Simulation summary

Calculations on Ag₃La₅ (space group P4/mmm) with r²SCAN yield a bulk modulus K of 38 GPa. Calculations on cubic perovskite SnMgO₃ with AFQMC on cohesion (with the RPA's size correction) yield an atomisation energy per atom calculated with AFQMC of 4.35 eV per atom and a fraction of the cohesive energy due to electron correlation of 45.6 %. Calculations on MoNbC (space group Fdd2) with the RPA on the bulk modulus (on r2SCAN's orbitals) yield a B_0 (RPA) of 273 GPa. With r2SCAN+rVV10, we obtain for the (120) surface plane of ZrCl₄ (space group P2/c) a surface formation energy of 0.12 J/m^2. With r²SCAN, we obtain for NbZr₂C₃ (space group Immm) a magnetic moment of 0.00 μ_B/atom. With HSE06, we obtain for SrK₆Br₈ (space group Fm3̄m) a calculated smallest valence-to-conduction band separation at the same k-point of 5.70 eV. Calculations on Ti₃MnSe₆ (space group R3̄) with r2SCAN+rVV10 yield a formation energy from the elements of -1.28 eV per atom. With r²SCAN, we obtain for lime (CaO) a mass density of 3.38 g/cm³ and a crystal binding energy relative to isolated atoms of 5.68 eV per atom. In experiments on it, the density is 3.25 g/cm³ (298 K) and the cohesive energy is 5.5 eV per atom (from formation heats). Calculations on SnAlNi₆ (space group P4/mmm) with r²SCAN yield an atomic volume of 11.8 Å^3/atom. Calculations on Mn₂LaP₂ (space group I4/mmm) with r²SCAN yield a modulus of rigidity of 40 GPa and a Young's modulus of elasticity of 102 GPa. Calculations on the (210) surface of SiAs4Se8 (space group F-43m) with r2SCAN+rVV10 (remark: perhaps lowered by a distortion) yield a surface formation energy of 0.29 J/m^2. With r2SCAN+rVV10, we obtain for MnLiO₄ (space group P2₁/c) a bulk modulus K of 40 GPa. Calculations on Nb₈Ni₂O₁₅ (space group C2/c) with r²SCAN yield a bulk modulus K of 216 GPa. Calculations on In₂SiS₃ (space group P1̄) with derived from DFT (r2SCAN) yield an energy gap E_g of the r²SCAN calculation used as input to G₀W₀ of 1.88 eV. With PBEsol+DMFT at 600 K with a fixed double counting, paramagnetic, we obtain for NbVGaC (space group P-3m1) a DMFT-calculated electronic gap of the paramagnet of 0.0 eV, a DMFT mass renormalization of 1.18, a Sommerfeld constant per formula unit calculated within DMFT of 6.5 mJ/(mol K²), a maximum instantaneous local moment along a single axis (DMFT) of 1.81 Bohr magnetons and a max. long-lived local moment m_z (DMFT, PM phase) of 0.18 Bohr magnetons. Calculations on Hf₃Te₂ (space group I4/mmm) with r2SCAN+D4 yield a bulk modulus K of 50 GPa.